Computed values

the reaction COOH* → CO* + OH* on Co/Si-terminated CoSi(100) was studied in optB88-vdW//rev-vdW-DF2 (remark: not checked against measurements), where its reaction energy (each species adsorbed separately) equals -1.21 eV.